Computed values

Within HSE06 on r2SCAN+rVV10 geometries, Sn-substituted perovskite CaTiO3 (7 Sn on Ti sites per 8 formula units) (single quasirandom configuration, fully relaxed at zero pressure) (remark: not checked against measurements) is found to have a ΔE vs. 0.125 CaTiO3 (perovskite) + 0.875 CaSnO3 (perovskite) of 23.2 meV per formula unit.